First-principles data

formula; space group; theory; mean Lu–neighbor distance (7 nearest neighbors) [Å]; mean La–neighbor distance (7 nearest neighbors) [Å]
lanthanum lutetium oxide; C2/m, monoclinic; HSE06; 2.409; 2.477